Calculated properties

With PBE, we obtain for Pb2Ni2Fe (No. 62) a volume of 17 Å³ per atom.

Calculations on pyrochlore Lu2Ti2O7 (Fd-3m) with PBEsol yield a shear modulus (Hill average) of 105.8 GPa, a Young's modulus (Hill average) of 270.9 GPa, an elastic constant C11 of 365.1 GPa, an elastic constant C12 of 125.1 GPa and an elastic constant C44 of 97.36 GPa.